Relaxed structures from a DFT study of these cases:
- an O vacancy with added H near the interface of amorphous SiO2 on amorphous InGaZnO4
- an O vacancy near the interface of amorphous SiO2 on amorphous InGaZnO4

They can include metastable forms and reference structures, such as a clean host or a free molecule. Learned potentials proposed many of the starting structures, and made any amorphous part.

A periodic cell (Ga20In20O149Si35Zn20), relaxed in r2SCAN:
244
Lattice="11 0 0 0 11 0 0 0 26.3236" pbc="T T T"
O 6.401 4.687 0.064
O 7.695 10.219 0.133
O 4.843 10.453 0.054
Si 9.354 10.09 0.198
O 6.846 1.997 0.372
O 1.268 7.468 0.501
O 9.972 0.538 0.63
O 4.412 3.042 0.589
Zn 8.846 2.148 0.651
O 1.792 2.502 0.663
Zn 0.199 5.708 0.653
In 4.866 6.212 0.681
Ga 6.307 0.332 0.824
O 2.091 10.425 0.777
O 9.25 6.046 1.004
O 6.272 7.873 1.264
O 9.81 8.965 1.271
In 0.919 0.838 1.652
Zn 3.008 3.605 1.888
Ga 0.622 8.5 2.071
O 9.008 3.19 2.239
O 0.928 4.776 2.229
In 8.404 7.446 2.187
O 4.319 5.341 2.521
O 6.355 10.928 2.58
Zn 5.229 9.206 2.725
Ga 10.639 3.625 2.935
O 2.266 8.183 2.933
O 0.63 10.2 3.087
O 3.811 10.51 3.12
O 6.061 2.869 3.155
O 10.552 7.336 3.175
O 0.355 1.975 3.276
O 3.171 2.466 3.406
Zn 7.857 2.415 3.588
Ga 5.64 4.587 3.637
Zn 3.559 6.897 3.594
In 4.902 1.192 3.719
O 7.173 5.681 3.815
O 8.009 8.62 3.874
Ga 2.341 9.819 3.933
Zn 0.715 5.923 3.995
O 5.105 7.959 4.211
Zn 7.335 10.377 4.328
O 8.597 0.83 4.457
O 10.362 4.474 4.59
In 10.756 0.594 4.736
O 2.401 6.095 4.912
In 9.866 8.253 4.938
Zn 6.782 7.295 5.019
Ga 2.642 2.228 5.126
O 1.938 0.52 5.238
O 4.926 4.754 5.369
In 8.439 4.94 5.441
O 5.712 10.799 5.355
O 7.369 3.143 5.62
O 2.713 9.001 5.604
O 4.478 2.096 5.704
O 10.821 9.811 5.814
Zn 4.792 9.018 5.925
O 8.591 6.943 5.975
O 0.201 6.996 6.087
O 1.987 3.571 6.227
Ga 3.274 5.016 6.223
O 10.339 1.858 6.379
Zn 0.002 3.693 6.426
Ga 1.923 7.533 6.442
In 8.19 1.385 6.572
Ga 5.677 3.507 6.639
O 6.207 7.863 6.934
Ga 4.791 0.703 6.959
O 8.281 10.331 7.024
In 2.075 10.474 7.181
O 9.537 4.769 7.327
O 3.082 6.425 7.384
Ga 10.057 6.624 7.546
O 6.688 4.87 7.632
O 4.309 10.027 7.592
O 6.219 1.658 7.658
Zn 10.137 9.824 7.665
O 3.041 1.244 7.8
O 4.122 3.943 7.819
Ga 7.555 8.812 7.785
O 1.617 8.609 8.119
Ga 2.582 2.916 8.324
O 9.262 8.147 8.309
Zn 5.739 6.555 8.385
O 0.441 0 8.467
Zn 10.536 1.685 8.451
O 8.661 2.241 8.48
Ga 8.018 3.991 8.62
O 0.729 3.26 8.688
O 0.418 6.15 8.784
In 2.35 6.946 9.35
Ga 6.6 1.404 9.524
O 4.407 7.604 9.502
O 6.892 9.232 9.457
Ga 10.864 4.636 9.633
In 4.75 9.604 9.702
Zn 4.863 4.083 9.775
O 6.638 3.267 9.898
O 9.016 4.851 9.943
Zn 0.995 9.625 9.972
O 5.024 0.61 10.06
O 3.185 2.947 10.154
O 6.366 6.137 10.4
O 3.562 5.502 10.535
O 7.75 0.725 10.799
In 8.402 9.641 10.816
O 2.819 10.091 10.771
O 10.363 10.328 10.815
O 1.429 7.95 11.049
In 3.22 1.091 11.071
Ga 8.002 5.843 11.197
O 0.608 4.935 11.302
Ga 4.83 6.71 11.299
O 9.861 2.498 11.392
Zn 2.428 4.2 11.456
O 9.034 7.296 11.627
Ga 10.653 0.874 11.815
In 7.82 2.667 11.764
O 1.342 1.598 11.997
O 4.79 8.472 12.045
In 0.182 6.886 12.318
O 5.791 2.503 12.371
Zn 10.652 3.817 12.597
O 7.67 4.641 12.555
In 2.727 8.906 12.71
O 7.596 9.47 12.725
O 3.669 1.129 13.144
O 4.627 5.71 13.054
O 9.978 0.037 13.384
O 2.52 4.147 13.406
O 2.232 6.844 13.366
Zn 8.546 7.922 13.495
Ga 5.786 9.209 13.499
Zn 7.969 0.203 13.605
Si 5.193 1.544 13.573
O 10.28 5.487 13.621
O 6.002 0.128 13.673
O 10.44 8.373 13.684
O 1.408 10.127 13.771
In 6.038 4.226 13.882
Si 3.168 5.604 13.86
In 1.958 2.062 14.021
O 8.281 2.094 13.953
O 10.91 2.692 14.147
Si 10.868 9.867 14.141
O 6.715 7.812 14.397
O 4.114 9.24 14.508
O 5.215 2.546 14.815
Si 9.501 2.548 14.946
Si 9.787 5.452 15.161
O 8.694 6.65 15.396
O 9.103 4.027 15.498
O 6.372 5.348 15.511
O 3.445 5.619 15.457
Si 7.046 6.765 15.61
O 10.365 10.025 15.696
O 2.136 2.064 16.006
O 0.061 5.675 16.117
Si 4.079 9.735 16.069
O 9.741 1.555 16.195
O 5.383 10.666 16.276
O 2.759 10.551 16.512
O 7.908 10.783 16.501
Si 9.514 0.019 16.644
Si 3.618 5.134 16.998
O 6.691 7.434 17.039
O 4.421 3.758 17.086
O 4.262 8.509 17.098
Si 2.491 1.033 17.162
Si 6.523 0.22 17.253
O 6.342 1.818 17.448
O 2.119 4.986 17.627
Si 0.599 5.534 17.619
O 4.478 6.145 17.939
Si 5.293 7.53 17.86
O 3.809 1.436 18.039
Si 4.98 2.551 17.97
O 1.287 0.974 18.247
O 9.951 10.799 18.178
O 0.574 7.03 18.256
O 10.609 4.587 18.497
O 6.456 10.549 18.729
Si 10.921 0.761 19.052
O 10.069 2.121 19.298
O 5.752 8.087 19.328
O 5.343 3.124 19.455
O 2.596 8.143 19.596
Si 1.143 7.429 19.698
Si 10.325 3.635 19.771
Si 5.882 9.614 19.901
O 3.096 4.083 20.427
O 4.364 9.969 20.367
O 0.251 0.091 20.483
O 0.15 8.456 20.462
O 1.307 6.089 20.579
O 0.624 3.572 20.724
Si 4.67 3.883 20.691
O 9.089 4.204 20.692
O 5.263 5.38 20.926
Si 3.321 8.848 20.869
Si 1.75 4.637 21.098
O 6.773 9.802 21.239
Si 0.595 9.766 21.319
O 2.166 9.619 21.701
O 4.004 7.669 21.765
O 4.867 3.034 22.056
Si 4.99 6.439 22.114
Si 8.744 4.048 22.267
O 7.456 3.114 22.477
O 6.44 7.038 22.47
O 1.909 4.775 22.697
O 10.827 9.817 22.724
Si 6.776 10.424 22.749
O 6.083 0.879 22.822
Si 6.056 2.475 22.995
O 10.056 3.494 23.017
O 8.873 8.08 22.999
O 8.433 5.453 23.087
O 8.346 10.65 23.141
Si 7.788 6.937 23.311
O 4.357 5.604 23.389
Si 9.454 9.529 23.472
O 6.081 9.431 23.806
Si 2.895 5.087 23.915
O 5.771 2.908 24.526
Si 10.484 3.498 24.579
O 0.678 2.403 24.699
O 2.916 3.736 24.823
O 2.335 6.375 24.753
O 7.463 6.975 24.922
O 2.925 0.922 25.127
O 9.783 9.557 25.057
O 10.758 4.969 25.217
O 3.068 8.965 25.303
Si 2.166 2.382 25.404
O 9.053 3.157 25.358
In 8.382 5.172 25.732
In 6.345 8.724 25.651
Si 2.596 7.504 25.875
Si 3.215 10.516 25.969
Si 5.78 3.164 26.139

A periodic cell (Ga20In20O149Si35Zn20, charge -2), relaxed in r2SCAN:
244
Lattice="11 0 0 0 11 0 0 0 26.3236" pbc="T T T"
O 6.283 4.613 0.144
O 7.632 10.141 0.092
O 4.658 10.509 0.092
Si 9.252 10.058 0.213
O 6.754 1.912 0.39
O 1.119 7.479 0.531
Zn 8.727 2.042 0.619
O 1.64 2.531 0.634
O 4.309 2.883 0.581
Ga 6.241 0.168 0.733
O 9.887 0.496 0.7
Zn 0.119 5.744 0.694
In 4.904 6.491 0.667
O 1.968 10.42 0.851
O 9.186 5.975 1.192
O 9.723 8.939 1.298
In 0.812 0.866 1.659
O 6.232 7.789 1.744
Zn 2.984 3.616 1.828
Ga 0.534 8.513 2.073
O 8.96 3.16 2.185
In 8.277 7.49 2.202
O 0.883 4.779 2.259
O 4.278 5.352 2.487
O 6.313 10.946 2.557
Zn 5.216 9.136 2.768
Ga 10.566 3.641 2.913
O 2.181 8.163 2.96
O 0.561 10.207 3.139
O 6.02 2.898 3.183
O 10.508 7.356 3.225
O 3.808 10.446 3.198
O 0.296 2.002 3.308
O 3.12 2.448 3.357
Zn 7.811 2.407 3.545
In 4.864 1.193 3.645
Ga 5.584 4.627 3.612
Zn 3.517 6.878 3.552
O 7.126 5.67 3.911
Zn 0.69 5.939 3.944
Ga 2.286 9.795 3.924
O 7.988 8.629 3.994
Zn 7.285 10.394 4.243
O 4.997 7.927 4.357
O 8.554 0.839 4.463
O 10.299 4.482 4.59
In 10.713 0.587 4.742
O 2.35 6.109 4.924
Zn 6.732 7.308 5.038
In 9.842 8.251 4.977
Ga 2.603 2.234 5.077
O 1.881 0.548 5.256
O 4.87 4.74 5.369
O 5.72 10.819 5.379
In 8.395 4.947 5.468
O 2.625 9.03 5.633
O 4.427 2.087 5.682
O 7.333 3.141 5.655
Zn 4.756 9.03 5.941
O 10.757 9.831 5.878
O 8.586 6.937 6.077
O 0.174 7.01 6.145
O 1.954 3.557 6.225
Ga 3.23 5.014 6.206
O 10.287 1.863 6.389
Zn 10.963 3.69 6.364
Ga 1.903 7.525 6.432
In 8.13 1.368 6.553
Ga 5.636 3.495 6.613
Ga 4.772 0.694 6.921
O 6.203 7.865 6.979
O 8.257 10.38 7.195
In 2.028 10.486 7.172
O 9.52 4.743 7.366
O 3.047 6.412 7.39
Ga 10.016 6.63 7.571
O 4.294 10.021 7.591
O 6.171 1.664 7.662
O 6.65 4.855 7.657
Zn 10.112 9.843 7.724
O 3.038 1.215 7.84
O 4.091 3.931 7.82
Ga 7.549 8.798 7.815
O 1.626 8.62 8.171
Ga 2.562 2.894 8.309
Zn 10.499 1.693 8.424
Zn 5.744 6.54 8.383
O 9.252 8.158 8.394
O 0.434 0.023 8.502
O 8.607 2.208 8.496
Ga 8.009 3.979 8.606
O 0.724 3.237 8.71
O 0.386 6.161 8.824
In 2.35 6.925 9.346
Ga 6.638 1.388 9.499
O 4.411 7.581 9.509
O 6.875 9.18 9.502
Ga 10.862 4.618 9.625
Zn 4.859 4.052 9.737
In 4.751 9.593 9.671
O 6.636 3.251 9.913
O 9.015 4.787 9.971
Zn 1.025 9.595 9.953
O 5.071 0.586 10.089
O 3.188 2.927 10.154
O 6.397 6.129 10.413
O 3.578 5.48 10.541
O 7.778 0.704 10.806
In 8.431 9.617 10.776
O 2.846 10.072 10.783
O 10.4 10.273 10.841
In 3.253 1.073 11.057
O 1.47 7.925 11.068
Ga 8.023 5.816 11.203
O 0.628 4.902 11.299
Ga 4.851 6.69 11.282
O 9.892 2.457 11.402
Zn 2.45 4.176 11.459
O 9.08 7.245 11.637
In 7.848 2.662 11.735
Ga 10.697 0.837 11.804
O 1.38 1.564 12.01
O 4.821 8.438 12.049
In 0.216 6.847 12.307
O 5.832 2.5 12.386
Zn 10.683 3.781 12.592
O 7.713 4.617 12.573
In 2.765 8.878 12.699
O 7.647 9.44 12.705
O 3.709 1.113 13.145
O 4.669 5.685 13.055
O 10.028 0.015 13.387
O 2.565 4.126 13.419
O 2.272 6.82 13.372
Zn 8.018 0.198 13.541
Zn 8.594 7.896 13.48
Ga 5.847 9.181 13.469
O 6.053 0.109 13.628
Si 5.236 1.521 13.57
O 10.342 5.448 13.634
O 10.485 8.341 13.673
O 1.455 10.089 13.786
In 6.074 4.201 13.884
Si 3.214 5.587 13.86
In 2.005 2.038 14.032
O 8.333 2.076 13.966
O 10.966 2.671 14.148
Si 10.91 9.833 14.133
O 6.781 7.796 14.405
O 4.199 9.209 14.5
O 5.259 2.511 14.824
Si 9.561 2.517 14.952
Si 9.855 5.424 15.173
O 8.754 6.615 15.397
O 9.183 3.995 15.527
O 6.424 5.33 15.51
O 3.502 5.627 15.457
Si 7.112 6.741 15.611
O 10.387 9.971 15.682
O 2.156 2.035 16.028
Si 4.19 9.739 16.042
O 0.125 5.688 16.124
O 9.828 1.511 16.186
O 5.453 10.732 16.216
O 2.86 10.539 16.458
O 7.958 10.805 16.52
Si 9.57 10.983 16.641
Si 3.682 5.161 17.001
O 6.784 7.405 17.049
O 4.472 3.777 17.081
O 4.401 8.553 17.109
Si 6.566 0.265 17.239
Si 2.581 0.992 17.152
O 6.401 1.862 17.48
O 2.186 5.016 17.63
Si 0.664 5.559 17.63
O 4.547 6.175 17.933
Si 5.396 7.544 17.881
O 3.883 1.446 18.026
Si 5.03 2.59 17.996
O 10.039 10.714 18.157
O 1.432 0.781 18.265
O 0.648 7.058 18.261
O 10.68 4.601 18.493
O 6.441 10.559 18.68
Si 0.031 0.667 19.019
O 10.266 2.077 19.092
O 5.861 8.1 19.342
O 5.336 3.204 19.475
Si 10.396 3.55 19.695
Si 1.184 7.446 19.726
O 2.664 8.114 19.66
Si 5.964 9.639 19.907
O 3.091 4.183 20.42
O 4.446 9.947 20.404
O 0.267 0.104 20.507
O 9.043 3.855 20.525
O 0.202 8.496 20.46
O 1.253 6.098 20.598
O 0.633 3.565 20.731
Si 4.66 3.98 20.715
Si 3.379 8.858 20.925
O 5.277 5.466 20.976
Si 1.73 4.661 21.129
O 6.936 9.928 21.154
Si 0.632 9.785 21.358
O 2.214 9.666 21.702
O 4.03 7.704 21.862
O 4.812 3.14 22.083
Si 8.745 4.235 22.072
O 8.68 5.847 22.108
Si 5.009 6.464 22.228
O 6.432 1.22 22.45
O 7.331 3.671 22.606
Si 6.906 10.687 22.621
O 1.878 4.801 22.718
O 6.418 7.097 22.674
O 10.878 9.819 22.76
Si 6.088 2.69 22.98
O 9.945 3.722 23.018
O 8.769 8.274 23
Si 7.98 6.88 23.125
O 8.461 10.822 23.115
O 4.307 5.601 23.437
Si 9.472 9.631 23.506
O 5.969 9.952 23.659
Si 2.838 5.097 23.975
O 5.718 2.837 24.541
O 0.587 2.416 24.594
Si 10.392 3.521 24.569
O 7.948 6.445 24.647
O 2.844 3.711 24.827
O 2.276 6.364 24.823
O 2.725 0.884 25.13
In 5.912 8.504 25.094
O 9.817 9.629 25.08
O 8.993 3.064 25.334
O 10.712 4.905 25.327
Si 2.037 2.371 25.38
O 2.898 8.96 25.351
In 8.317 4.994 25.981
Si 2.535 7.475 26.002
Si 3.072 10.507 26.009
Si 5.691 3.09 26.171

A periodic cell (Ga20HIn20O149Si35Zn20, charge +3), relaxed in r2SCAN:
245
Lattice="11 0 0 0 11 0 0 0 26.3236" pbc="T T T"
Si 8.94 9.796 0.119
O 4.893 10.196 0.096
O 8.212 0.262 0.289
O 6.225 1.972 0.317
In 4.545 5.34 0.33
O 1.057 7.593 0.287
O 5.202 7.323 0.422
O 7.626 8.848 0.452
Zn 8.61 2.116 0.584
Ga 6.321 0.216 0.792
Zn 0.095 5.822 0.768
H 4.588 7.879 0.92
O 2.089 10.363 0.935
O 9.108 5.998 0.957
O 2.415 2.482 1.139
O 10.002 9.342 1.245
Ga 0.797 8.799 1.869
In 8.679 7.641 2.014
O 8.804 3.057 2.199
O 0.69 4.683 2.228
In 1.913 0.934 2.434
O 4.208 5.114 2.35
O 6.249 10.886 2.545
Zn 2.499 4.016 2.778
O 2.366 8.19 2.792
Ga 10.422 3.483 2.928
O 10.648 7.447 3.008
O 5.89 2.766 3.138
O 0.728 10.199 3.244
O 0.242 1.891 3.252
Zn 5.094 9.46 3.257
O 3.548 10.734 3.289
Zn 3.501 6.806 3.511
Zn 7.717 2.362 3.624
Ga 5.529 4.492 3.643
O 2.99 2.402 3.744
O 8.001 8.521 3.745
O 6.999 5.559 3.904
Zn 0.477 5.889 4.021
In 4.918 1.187 4.051
O 5.017 7.801 4.112
Ga 2.288 9.599 4.082
Zn 7.448 10.318 4.144
O 2.361 5.504 4.387
O 8.561 0.8 4.467
O 10.168 4.391 4.558
In 10.69 0.545 4.779
In 9.844 8.203 4.849
Zn 6.731 7.277 4.944
O 5.728 10.446 5.055
O 4.765 4.53 5.35
O 1.796 0.461 5.456
Ga 2.591 2.095 5.536
In 8.244 4.87 5.504
O 7.24 3.019 5.581
O 2.745 8.861 5.67
O 10.731 9.718 5.833
O 0.221 6.872 5.932
O 8.582 6.901 5.884
O 4.386 1.864 6.015
Ga 3.115 4.981 6.063
Zn 4.792 9.064 6.14
O 10.262 1.8 6.439
O 1.873 3.564 6.41
Zn 10.868 3.639 6.398
In 8.128 1.342 6.598
Ga 1.758 7.602 6.603
Ga 5.582 3.435 6.723
O 6.177 7.849 6.921
O 8.197 10.329 7.114
O 2.955 6.37 7.207
O 9.459 4.723 7.299
In 1.984 10.476 7.324
O 6.676 4.847 7.538
Ga 9.975 6.566 7.454
O 6.209 1.699 7.689
Zn 10.041 9.787 7.686
O 4.153 10.102 7.688
Ga 4.531 0.906 7.785
Ga 7.5 8.787 7.847
O 4.093 3.924 7.925
O 2.728 1.348 8.048
O 9.206 8.069 8.243
O 1.507 8.592 8.155
Zn 5.678 6.502 8.365
O 8.575 2.217 8.538
Ga 2.431 3.113 8.457
O 0.311 10.946 8.537
Zn 10.468 1.673 8.55
Ga 7.957 4.003 8.654
O 0.392 6.132 8.669
O 0.59 3.274 8.829
In 2.277 6.938 9.378
O 4.326 7.587 9.394
Ga 6.729 1.468 9.522
O 6.857 9.196 9.534
O 4.95 0.706 9.747
Ga 10.766 4.718 9.66
In 4.743 9.558 9.831
O 6.625 3.316 9.925
Zn 4.828 4.075 9.882
O 8.936 4.972 9.896
Zn 0.868 9.684 10.098
O 3.127 3.022 10.246
O 6.269 6.104 10.374
O 3.441 5.544 10.549
O 2.802 10.127 10.748
O 7.636 0.708 10.891
O 10.261 10.406 10.898
In 3.092 1.134 11.039
O 1.35 8.003 11.027
In 8.331 9.657 10.961
Ga 7.913 5.871 11.211
O 0.505 5.035 11.316
Ga 4.756 6.701 11.291
O 9.752 2.569 11.418
Zn 2.305 4.248 11.511
O 8.941 7.334 11.654
Ga 10.543 0.957 11.902
In 7.74 2.646 11.889
O 4.778 8.514 11.933
O 1.246 1.662 11.985
O 5.671 2.525 12.3
In 0.127 6.953 12.358
Zn 10.539 3.911 12.624
O 7.61 4.665 12.569
In 2.682 8.955 12.704
O 7.598 9.507 12.889
O 4.559 5.723 13.014
O 3.567 1.131 13.087
O 2.192 6.899 13.309
O 2.437 4.189 13.435
O 9.894 0.105 13.461
Si 5.094 1.542 13.499
Ga 5.763 9.202 13.463
O 5.919 0.146 13.588
Zn 8.515 7.903 13.56
O 10.317 5.558 13.719
O 10.406 8.439 13.696
O 1.357 10.212 13.695
Si 3.101 5.651 13.831
Zn 7.883 0.21 13.932
In 5.943 4.226 13.874
In 1.876 2.075 14.033
O 8.196 2.154 14.044
O 10.831 2.735 14.12
Si 10.84 9.934 14.145
O 6.567 7.675 14.259
O 4.068 9.236 14.402
O 5.125 2.522 14.751
Si 9.459 2.623 14.988
Si 9.768 5.533 15.244
O 3.387 5.716 15.414
O 8.619 6.708 15.351
O 6.36 5.277 15.517
Si 6.958 6.731 15.531
O 9.103 4.099 15.558
O 10.446 10.093 15.728
O 1.944 2.024 16.026
Si 4.027 9.698 15.977
O 9.747 1.636 16.232
O 5.394 10.54 16.192
O 7.922 10.859 16.23
O 10.943 5.82 16.306
O 2.749 10.564 16.398
Si 9.526 0.085 16.606
O 4.355 3.729 16.858
Si 3.569 5.111 16.905
O 6.582 7.465 16.911
O 4.113 8.43 16.956
Si 6.539 0.205 17.086
Si 2.421 0.987 17.137
O 6.28 1.784 17.293
O 2.101 4.882 17.561
Si 0.609 5.47 17.724
Si 5.184 7.501 17.725
Si 4.929 2.562 17.785
O 4.428 6.092 17.87
O 3.757 1.459 17.952
O 9.807 10.844 18.166
O 1.287 0.75 18.281
O 6.665 10.505 18.537
O 10.694 4.436 18.578
O 0.7 6.847 18.57
Si 10.914 0.588 19.095
O 5.325 3.286 19.192
O 5.66 8.1 19.154
O 10.265 2.009 19.525
O 2.718 8.237 19.59
Si 5.964 9.608 19.665
Si 10.551 3.534 19.897
Si 1.455 7.271 19.908
O 4.496 10.197 20.087
O 0.13 10.735 20.445
Si 4.928 3.993 20.557
O 5.042 5.616 20.645
O 2.008 5.978 20.738
Si 3.475 9.124 20.721
O 0.875 3.587 20.825
O 9.372 4.106 20.892
O 0.458 8.129 20.851
O 3.401 3.662 20.952
O 6.872 9.522 20.995
Si 2.081 4.479 21.338
Si 0.737 9.624 21.424
O 4.342 8.086 21.631
O 2.337 9.84 21.623
O 5.911 3.43 21.703
Si 5.102 6.694 21.831
O 6.359 0.803 22.099
O 6.67 6.882 22.182
Si 6.94 10.319 22.396
Si 9.162 3.865 22.462
Si 6.573 2.3 22.602
O 8.132 2.675 22.78
O 8.512 10.483 22.774
O 0.02 9.701 22.875
O 2.12 4.72 22.987
O 9.036 7.891 22.958
O 8.556 5.24 23.21
O 4.333 6.135 23.202
Si 7.908 6.769 23.172
O 10.53 3.525 23.251
Si 9.531 9.397 23.368
O 6.187 9.601 23.636
Si 2.797 5.987 23.685
O 1.787 7.284 23.787
O 5.888 2.376 24.069
O 7.367 6.836 24.721
Si 10.874 3.674 24.825
O 9.54 9.537 24.987
O 1.251 2.841 25.148
O 10.918 5.22 25.269
In 6.141 8.511 25.295
O 3.013 8.953 25.332
O 3.085 0.85 25.403
O 2.967 6.107 25.411
Si 2.074 7.63 25.364
Si 5.63 2.938 25.512
O 9.44 3.215 25.585
O 3.99 3.32 25.642
In 8.395 5.14 25.591
O 6.278 4.425 25.835
Si 2.61 2.342 25.883
Si 3.246 10.379 26.127

A periodic cell (Ga20HIn20O149Si35Zn20, charge +3), relaxed in r2SCAN:
245
Lattice="11 0 0 0 11 0 0 0 26.3236" pbc="T T T"
Si 9.024 9.888 0.156
O 8.257 0.342 0.339
O 6.209 2.065 0.265
O 1.154 7.65 0.308
O 7.743 8.883 0.357
Zn 8.738 2.182 0.562
In 4.632 5.767 0.626
Ga 6.34 0.357 0.824
Zn 0.164 5.809 0.799
O 9.174 6.064 0.838
O 5.13 7.713 0.897
O 2.253 10.355 0.93
O 2.37 2.441 1.116
O 10.056 9.39 1.288
Ga 0.888 8.733 1.924
In 8.775 7.678 1.951
O 8.827 3.074 2.205
O 0.713 4.661 2.273
In 1.97 0.884 2.432
O 6.14 10.636 2.439
O 4.198 5.059 2.478
Zn 4.783 9.061 2.542
Zn 2.516 3.961 2.752
O 2.505 8.172 2.824
Ga 10.457 3.434 2.959
O 10.73 7.404 2.975
O 5.894 2.605 3.128
O 0.256 1.826 3.232
O 0.796 10.151 3.224
O 3.609 10.637 3.299
Zn 7.749 2.287 3.607
O 3.008 2.344 3.709
Ga 5.52 4.325 3.68
O 8.036 8.43 3.686
Zn 3.552 6.784 3.755
O 6.944 5.463 3.904
Zn 7.352 10.195 3.976
In 4.974 1.007 4.099
Zn 0.51 5.82 4.073
Ga 2.329 9.591 4.142
O 5.036 7.946 4.167
O 8.55 0.666 4.354
O 2.377 5.474 4.501
O 10.172 4.339 4.573
In 10.664 0.47 4.74
In 9.84 8.118 4.833
Zn 6.728 7.224 4.885
O 6.003 10.614 5.283
O 1.791 0.384 5.444
O 4.746 4.42 5.369
Ga 2.574 2.033 5.476
O 7.239 2.94 5.539
In 8.219 4.802 5.495
O 2.74 8.796 5.702
O 8.563 6.829 5.84
O 10.689 9.656 5.799
O 0.213 6.813 5.94
O 4.329 1.775 6.017
Zn 4.906 9.104 6.006
Ga 3.122 4.866 6.171
O 10.177 1.712 6.387
O 1.833 3.449 6.414
Zn 10.828 3.534 6.397
In 8.018 1.181 6.5
Ga 1.766 7.522 6.612
Ga 5.574 3.358 6.728
O 6.195 7.811 6.916
O 9.435 4.652 7.288
O 2.953 6.305 7.257
O 8.236 10.313 7.321
In 2.019 10.397 7.324
O 6.653 4.786 7.518
Ga 9.982 6.478 7.455
O 4.191 10.031 7.64
O 6.172 1.69 7.667
Zn 10.079 9.688 7.685
Ga 4.53 0.837 7.772
O 4.03 3.866 7.891
Ga 7.509 8.717 7.864
O 2.737 1.237 8.152
O 9.214 7.976 8.225
O 1.481 8.524 8.154
Zn 5.667 6.487 8.345
Zn 10.396 1.571 8.478
O 8.52 2.144 8.491
Ga 2.386 3.01 8.455
O 0.327 10.888 8.506
Ga 7.951 3.949 8.62
O 0.395 6.031 8.664
O 0.544 3.169 8.823
In 2.26 6.881 9.386
O 4.312 7.548 9.413
Ga 6.773 1.431 9.478
O 6.86 9.085 9.565
O 4.993 0.644 9.734
Ga 10.755 4.625 9.666
In 4.757 9.515 9.81
O 6.612 3.278 9.904
Zn 4.812 4.04 9.864
O 8.924 4.918 9.878
Zn 0.869 9.66 10.08
O 3.115 2.994 10.236
O 6.264 6.066 10.355
O 3.445 5.504 10.558
O 2.807 10.089 10.741
O 7.644 0.693 10.893
In 8.333 9.645 10.935
O 10.262 10.394 10.877
In 3.099 1.096 10.997
O 1.334 7.981 11.013
Ga 7.913 5.849 11.18
O 0.5 5.003 11.313
Ga 4.757 6.681 11.275
O 9.743 2.571 11.406
Zn 2.302 4.215 11.512
O 8.946 7.301 11.65
In 7.723 2.652 11.848
Ga 10.538 0.955 11.865
O 4.775 8.492 11.94
O 1.247 1.638 11.957
O 5.665 2.542 12.295
In 0.116 6.94 12.341
Zn 10.506 3.918 12.622
O 7.623 4.661 12.563
In 2.679 8.944 12.689
O 7.595 9.491 12.863
O 4.572 5.723 13.019
O 3.567 1.133 13.059
O 2.192 6.895 13.283
O 9.899 0.106 13.438
O 2.45 4.189 13.44
Ga 5.758 9.202 13.448
Si 5.091 1.544 13.479
Zn 8.509 7.894 13.544
O 5.917 0.144 13.552
O 10.337 5.562 13.737
O 10.397 8.437 13.684
O 1.358 10.199 13.7
Zn 7.887 0.218 13.841
Si 3.106 5.657 13.817
In 5.956 4.223 13.874
In 1.868 2.069 13.99
O 8.189 2.156 14.024
O 10.826 2.738 14.103
Si 10.834 9.931 14.13
O 6.572 7.712 14.298
O 4.061 9.245 14.408
O 5.136 2.508 14.745
Si 9.451 2.627 14.963
Si 9.769 5.534 15.252
O 3.368 5.776 15.406
O 8.623 6.71 15.36
O 9.095 4.1 15.546
O 6.351 5.298 15.515
Si 6.965 6.745 15.546
O 10.426 10.099 15.714
O 1.954 2.052 15.985
Si 4.023 9.74 15.968
O 9.746 1.65 16.213
O 5.368 10.623 16.158
O 7.908 10.882 16.23
O 10.924 5.813 16.343
O 2.734 10.585 16.414
Si 9.513 0.103 16.583
O 4.36 3.783 16.808
Si 3.572 5.162 16.885
O 6.606 7.465 16.947
Si 6.525 0.269 17.044
O 4.155 8.505 16.991
Si 2.417 1.032 17.109
O 6.288 1.848 17.273
O 2.118 4.901 17.563
Si 4.923 2.616 17.737
Si 0.623 5.469 17.742
Si 5.202 7.54 17.74
O 3.757 1.509 17.92
O 4.42 6.142 17.867
O 9.798 10.894 18.151
O 1.274 0.842 18.259
O 6.606 10.576 18.511
O 10.744 4.431 18.628
O 0.721 6.843 18.6
Si 10.907 0.642 19.07
O 5.295 3.354 19.146
O 5.667 8.155 19.185
O 10.251 2.035 19.59
Si 5.923 9.689 19.638
O 2.746 8.184 19.661
Si 10.578 3.558 19.959
Si 1.45 7.243 19.954
O 4.449 10.235 20.107
O 0.15 10.736 20.381
Si 4.938 4.046 20.522
O 5.028 5.681 20.61
Si 3.45 9.145 20.747
O 1.985 5.967 20.814
O 0.904 3.563 20.894
O 9.415 4.206 20.936
O 0.443 8.127 20.864
O 3.441 3.69 20.994
O 6.849 9.724 20.982
Si 2.103 4.467 21.414
Si 0.697 9.637 21.396
O 5.996 3.497 21.611
O 2.301 9.838 21.648
O 4.399 8.185 21.714
Si 5.109 6.717 21.823
O 6.679 6.956 22.148
O 6.267 0.924 22.354
Si 6.877 10.445 22.405
Si 9.175 3.968 22.505
Si 6.593 2.475 22.666
O 8.183 2.725 22.763
O 10.912 9.777 22.799
H 5.227 9.067 22.986
O 8.345 10.49 23.031
O 2.19 4.699 23.06
O 8.974 7.949 23.133
O 4.36 6.147 23.175
O 10.545 3.688 23.286
O 8.483 5.304 23.291
Si 7.825 6.83 23.251
O 5.958 9.497 23.5
Si 9.509 9.455 23.47
Si 2.857 5.976 23.761
O 1.845 7.271 23.829
O 5.966 2.829 24.101
O 7.155 6.885 24.749
Si 10.947 3.775 24.854
O 9.722 9.707 25.049
O 1.178 2.735 25.122
O 3.102 9.013 25.241
O 3.055 0.875 25.311
O 0.301 5.247 25.323
Si 2.171 7.679 25.388
O 3.144 6.224 25.458
Si 5.52 3.117 25.593
O 3.896 3.349 25.618
O 9.46 3.414 25.605
In 6.015 8.542 25.563
In 8.189 5.159 25.666
Si 2.573 2.347 25.857
Si 3.304 10.441 26.045
O 6.147 4.584 26.064
O 4.982 10.371 26.232
